{"formula": "AgBr5CsLa", "sg": "C2/c, no. 15", "xc": "r2SCAN+rVV10", "electron DOS mass mde [mₑ]": 5.8, "effective density of states for electrons at T = 300 K [cm⁻³]": 3.5e+20, "energy separation between the two lowest conduction bands [eV]": 0.00, "effective mass of a hole (m*h) [mₑ]": 2.4, "density of states effective mass of holes [mₑ]": 2.1, "hole effective density of states (Nv) at 300 K [cm⁻³]": 7.6e+19}
{"formula": "Ga3ITe3", "sg": "Pnma, no. 62", "xc": "r2SCAN+rVV10", "electron DOS mass mde [mₑ]": 0.36, "effective density of states for electrons at T = 300 K [cm⁻³]": 5.5e+18, "energy separation between the two lowest conduction bands [eV]": 0.00, "effective mass of a hole (m*h) [mₑ]": 1.8, "density of states effective mass of holes [mₑ]": 4.3, "hole effective density of states (Nv) at 300 K [cm⁻³]": 2.3e+20}
{"formula": "AlKS4Si", "sg": "I-4, no. 82", "xc": "r2SCAN+rVV10", "electron DOS mass mde [mₑ]": 7.6, "effective density of states for electrons at T = 300 K [cm⁻³]": 5.2e+20, "energy separation between the two lowest conduction bands [eV]": 0.38, "effective mass of a hole (m*h) [mₑ]": 3.1, "density of states effective mass of holes [mₑ]": 8.2, "hole effective density of states (Nv) at 300 K [cm⁻³]": 5.9e+20}
{"formula": "Li3Rh2NpSe6", "sg": "C2/m", "xc": "r²SCAN", "electron DOS mass mde [mₑ]": 2.4, "effective density of states for electrons at T = 300 K [cm⁻³]": 9.1e+19, "separation between the lowest conduction band and the next one of the same spin [eV]": 0.01, "effective mass of a hole (m*h) [mₑ]": 3.0, "density of states effective mass of holes [mₑ]": 5.2, "hole effective density of states (Nv) at 300 K [cm⁻³]": 3e+20}
{"formula": "CuF4Zn", "sg": "Cmmm, no. 65", "xc": "r²SCAN", "electron DOS mass mde [mₑ]": 3.9, "effective density of states for electrons at T = 300 K [cm⁻³]": 1.9e+20, "separation between the lowest conduction band and the next one of the same spin [eV]": 3.57, "effective mass of a hole (m*h) [mₑ]": 5.6, "density of states effective mass of holes [mₑ]": 14, "hole effective density of states (Nv) at 300 K [cm⁻³]": 1.3e+21}
{"formula": "LaNiSb", "sg": "F-43m, no. 216", "xc": "r²SCAN", "electron DOS mass mde [mₑ]": 3.3, "effective density of states for electrons at T = 300 K [cm⁻³]": 1.5e+20, "energy separation between the two lowest conduction bands [eV]": 1.98, "effective mass of a hole (m*h) [mₑ]": 0.40, "density of states effective mass of holes [mₑ]": 1.1, "hole effective density of states (Nv) at 300 K [cm⁻³]": 2.8e+19}
{"formula": "NaGaGe2O6", "sg": "C2/c", "xc": "r²SCAN", "electron DOS mass mde [mₑ]": 0.34, "effective density of states for electrons at T = 300 K [cm⁻³]": 5e+18, "energy separation between the two lowest conduction bands [eV]": 2.78, "effective mass of a hole (m*h) [mₑ]": 3.9, "density of states effective mass of holes [mₑ]": 4.2, "hole effective density of states (Nv) at 300 K [cm⁻³]": 2.1e+20}
{"formula": "Bi2InO6Sc", "sg": "R3, no. 146", "xc": "r²SCAN", "electron DOS mass mde [mₑ]": 1.5, "effective density of states for electrons at T = 300 K [cm⁻³]": 4.8e+19, "energy separation between the two lowest conduction bands [eV]": 0.94, "effective mass of a hole (m*h) [mₑ]": 3.4, "density of states effective mass of holes [mₑ]": 5.0, "hole effective density of states (Nv) at 300 K [cm⁻³]": 2.8e+20}
{"formula": "CuKNa4O2S", "sg": "P4/mmm, no. 123", "xc": "r²SCAN", "electron DOS mass mde [mₑ]": 0.83, "effective density of states for electrons at T = 300 K [cm⁻³]": 1.9e+19, "energy separation between the two lowest conduction bands [eV]": 2.00, "effective mass of a hole (m*h) [mₑ]": 11, "density of states effective mass of holes [mₑ]": 13, "hole effective density of states (Nv) at 300 K [cm⁻³]": 1.2e+21}
{"formula": "CuLi2S4Ta", "sg": "Pmn21, no. 31", "xc": "r²SCAN", "electron DOS mass mde [mₑ]": 2.5, "effective density of states for electrons at T = 300 K [cm⁻³]": 9.8e+19, "energy separation between the two lowest conduction bands [eV]": 0.00, "effective mass of a hole (m*h) [mₑ]": 6.4, "density of states effective mass of holes [mₑ]": 9.5, "hole effective density of states (Nv) at 300 K [cm⁻³]": 7.3e+20}
{"formula": "Rb2Na4P6O18·6H2O", "sg": "P-1, no. 2", "xc": "r²SCAN", "electron DOS mass mde [mₑ]": 0.52, "effective density of states for electrons at T = 300 K [cm⁻³]": 9.5e+18, "energy separation between the two lowest conduction bands [eV]": 1.82, "effective mass of a hole (m*h) [mₑ]": 34, "density of states effective mass of holes [mₑ]": 19, "hole effective density of states (Nv) at 300 K [cm⁻³]": 2.1e+21}
{"formula": "C5H4Cl2Cu3N3", "sg": "P21/m, no. 11", "xc": "r2SCAN+rVV10", "electron DOS mass mde [mₑ]": 3.2, "effective density of states for electrons at T = 300 K [cm⁻³]": 1.5e+20, "energy separation between the two lowest conduction bands [eV]": 0.00, "effective mass of a hole (m*h) [mₑ]": 12, "density of states effective mass of holes [mₑ]": 13, "hole effective density of states (Nv) at 300 K [cm⁻³]": 1.2e+21}
{"formula": "BiFO3Te", "sg": "Pca21, no. 29", "xc": "r²SCAN", "electron DOS mass mde [mₑ]": 3.3, "effective density of states for electrons at T = 300 K [cm⁻³]": 1.5e+20, "energy separation between the two lowest conduction bands [eV]": 0.00, "effective mass of a hole (m*h) [mₑ]": 3.6, "density of states effective mass of holes [mₑ]": 5.3, "hole effective density of states (Nv) at 300 K [cm⁻³]": 3e+20}
{"formula": "Cl6MgNaPu", "sg": "P-31c, no. 163", "xc": "r2SCAN+rVV10", "electron DOS mass mde [mₑ]": 24, "effective density of states for electrons at T = 300 K [cm⁻³]": 2.9e+21, "separation between the lowest conduction band and the next one of the same spin [eV]": 0.00, "E_CBM(opposite spin) − E_CBM [eV]": 1.64, "density of states effective mass of holes [mₑ]": 26, "hole effective density of states (Nv) at 300 K [cm⁻³]": 3.3e+21}
{"formula": "Cl3CuFeI", "sg": "P1, no. 1", "xc": "r2SCAN+U+rVV10", "electron DOS mass mde [mₑ]": 11, "effective density of states for electrons at T = 300 K [cm⁻³]": 9.1e+20, "separation between the lowest conduction band and the next one of the same spin [eV]": 0.07, "effective mass of a hole (m*h) [mₑ]": 6.7, "density of states effective mass of holes [mₑ]": 8.7, "hole effective density of states (Nv) at 300 K [cm⁻³]": 6.4e+20}
{"formula": "C5H8N4O3", "sg": "P21, no. 4", "xc": "r2SCAN+rVV10", "electron DOS mass mde [mₑ]": 7.0, "effective density of states for electrons at T = 300 K [cm⁻³]": 4.7e+20, "energy separation between the two lowest conduction bands [eV]": 0.00, "effective mass of a hole (m*h) [mₑ]": 7.4, "density of states effective mass of holes [mₑ]": 7.5, "hole effective density of states (Nv) at 300 K [cm⁻³]": 5.1e+20}
{"formula": "BBr12La7", "sg": "R-3, no. 148", "xc": "r2SCAN+rVV10", "electron DOS mass mde [mₑ]": 1.7, "effective density of states for electrons at T = 300 K [cm⁻³]": 5.8e+19, "separation between the lowest conduction band and the next one of the same spin [eV]": 0.11, "effective mass of a hole (m*h) [mₑ]": 4.4, "density of states effective mass of holes [mₑ]": 4.0, "hole effective density of states (Nv) at 300 K [cm⁻³]": 2e+20}
{"formula": "CaLaMnMoO6", "sg": "Pc, no. 7", "xc": "r2SCAN+U", "electron DOS mass mde [mₑ]": 6.8, "effective density of states for electrons at T = 300 K [cm⁻³]": 4.4e+20, "separation between the lowest conduction band and the next one of the same spin [eV]": 0.00, "effective mass of a hole (m*h) [mₑ]": 2.9, "density of states effective mass of holes [mₑ]": 6.2, "hole effective density of states (Nv) at 300 K [cm⁻³]": 3.9e+20}
{"formula": "Rb2LiAlBi2", "sg": "Ibam", "xc": "r2SCAN+rVV10", "electron DOS mass mde [mₑ]": 0.11, "effective density of states for electrons at T = 300 K [cm⁻³]": 9.8e+17, "energy separation between the two lowest conduction bands [eV]": 0.23, "effective mass of a hole (m*h) [mₑ]": 0.78, "density of states effective mass of holes [mₑ]": 1.7, "hole effective density of states (Nv) at 300 K [cm⁻³]": 5.3e+19}
{"formula": "CoIKO6", "sg": "P312, no. 149", "xc": "r²SCAN", "electron DOS mass mde [mₑ]": 22, "effective density of states for electrons at T = 300 K [cm⁻³]": 2.6e+21, "separation between the lowest conduction band and the next one of the same spin [eV]": 0.00, "effective mass of a hole (m*h) [mₑ]": 18, "density of states effective mass of holes [mₑ]": 15, "hole effective density of states (Nv) at 300 K [cm⁻³]": 1.5e+21}
{"formula": "CuSe3SnY", "sg": "P21/m, no. 11", "xc": "r²SCAN", "electron DOS mass mde [mₑ]": 1.1, "effective density of states for electrons at T = 300 K [cm⁻³]": 2.8e+19, "energy separation between the two lowest conduction bands [eV]": 0.40, "effective mass of a hole (m*h) [mₑ]": 1.3, "density of states effective mass of holes [mₑ]": 2.3, "hole effective density of states (Nv) at 300 K [cm⁻³]": 8.8e+19}
{"formula": "Rb2TcBr5F", "sg": "I4mm", "xc": "r2SCAN+rVV10", "electron DOS mass mde [mₑ]": 11, "effective density of states for electrons at T = 300 K [cm⁻³]": 8.8e+20, "separation between the lowest conduction band and the next one of the same spin [eV]": 0.12, "effective mass of a hole (m*h) [mₑ]": 3.1, "density of states effective mass of holes [mₑ]": 4.4, "hole effective density of states (Nv) at 300 K [cm⁻³]": 2.3e+20}
{"formula": "O8Se2TlY", "sg": "C2/m, no. 12", "xc": "r²SCAN", "electron DOS mass mde [mₑ]": 0.94, "effective density of states for electrons at T = 300 K [cm⁻³]": 2.3e+19, "energy separation between the two lowest conduction bands [eV]": 0.89, "effective mass of a hole (m*h) [mₑ]": 3.2, "density of states effective mass of holes [mₑ]": 4.4, "hole effective density of states (Nv) at 300 K [cm⁻³]": 2.3e+20}
{"formula": "BaClCoO2", "sg": "Cmcm, no. 63", "xc": "r2SCAN+U", "electron DOS mass mde [mₑ]": 4.8, "effective density of states for electrons at T = 300 K [cm⁻³]": 2.6e+20, "separation between the lowest conduction band and the next one of the same spin [eV]": 0.44, "effective mass of a hole (m*h) [mₑ]": 5.9, "density of states effective mass of holes [mₑ]": 9.6, "hole effective density of states (Nv) at 300 K [cm⁻³]": 7.5e+20}
{"formula": "C7H12Li2O11S", "sg": "P-1, no. 2", "xc": "r2SCAN+rVV10", "electron DOS mass mde [mₑ]": 12, "effective density of states for electrons at T = 300 K [cm⁻³]": 1.1e+21, "energy separation between the two lowest conduction bands [eV]": 0.14, "effective mass of a hole (m*h) [mₑ]": 31, "density of states effective mass of holes [mₑ]": 14, "hole effective density of states (Nv) at 300 K [cm⁻³]": 1.3e+21}
{"formula": "Ba2MnBr6", "sg": "P21/c", "xc": "r2SCAN+U+rVV10", "electron DOS mass mde [mₑ]": 2.3, "effective density of states for electrons at T = 300 K [cm⁻³]": 8.5e+19, "separation between the lowest conduction band and the next one of the same spin [eV]": 0.19, "effective mass of a hole (m*h) [mₑ]": 40, "density of states effective mass of holes [mₑ]": 16, "hole effective density of states (Nv) at 300 K [cm⁻³]": 1.6e+21}
{"formula": "MgCdGa4S8", "sg": "P-4", "xc": "r²SCAN", "electron DOS mass mde [mₑ]": 0.26, "effective density of states for electrons at T = 300 K [cm⁻³]": 3.4e+18, "energy separation between the two lowest conduction bands [eV]": 0.80, "effective mass of a hole (m*h) [mₑ]": 1.6, "density of states effective mass of holes [mₑ]": 3.5, "hole effective density of states (Nv) at 300 K [cm⁻³]": 1.6e+20}
{"formula": "C2H6N4S", "sg": "C2/c, no. 15", "xc": "r2SCAN+rVV10", "electron DOS mass mde [mₑ]": 3.1, "effective density of states for electrons at T = 300 K [cm⁻³]": 1.4e+20, "energy separation between the two lowest conduction bands [eV]": 0.03, "effective mass of a hole (m*h) [mₑ]": 11, "density of states effective mass of holes [mₑ]": 15, "hole effective density of states (Nv) at 300 K [cm⁻³]": 1.4e+21}
{"formula": "C6H2F4", "sg": "C2/c, no. 15", "xc": "r2SCAN+rVV10", "electron DOS mass mde [mₑ]": 4.8, "effective density of states for electrons at T = 300 K [cm⁻³]": 2.7e+20, "energy separation between the two lowest conduction bands [eV]": 0.20, "effective mass of a hole (m*h) [mₑ]": 3.5, "density of states effective mass of holes [mₑ]": 11, "hole effective density of states (Nv) at 300 K [cm⁻³]": 9.1e+20}
{"formula": "S4ScTl5", "sg": "C2/m, no. 12", "xc": "r2SCAN+rVV10", "electron DOS mass mde [mₑ]": 0.93, "effective density of states for electrons at T = 300 K [cm⁻³]": 2.3e+19, "energy separation between the two lowest conduction bands [eV]": 0.94, "effective mass of a hole (m*h) [mₑ]": 0.53, "density of states effective mass of holes [mₑ]": 0.56, "hole effective density of states (Nv) at 300 K [cm⁻³]": 1.1e+19}
{"formula": "B2HfNi5O10", "sg": "Pnma, no. 62", "xc": "r2SCAN+U", "electron DOS mass mde [mₑ]": 10, "effective density of states for electrons at T = 300 K [cm⁻³]": 8.5e+20, "separation between the lowest conduction band and the next one of the same spin [eV]": 0.00, "effective mass of a hole (m*h) [mₑ]": 4.3, "density of states effective mass of holes [mₑ]": 4.5, "hole effective density of states (Nv) at 300 K [cm⁻³]": 2.4e+20}
{"formula": "Ag2CuCl2F", "sg": "Cmc21", "xc": "r2SCAN+rVV10", "electron DOS mass mde [mₑ]": 0.83, "effective density of states for electrons at T = 300 K [cm⁻³]": 1.9e+19, "energy separation between the two lowest conduction bands [eV]": 2.33, "effective mass of a hole (m*h) [mₑ]": 8.7, "density of states effective mass of holes [mₑ]": 14, "hole effective density of states (Nv) at 300 K [cm⁻³]": 1.3e+21}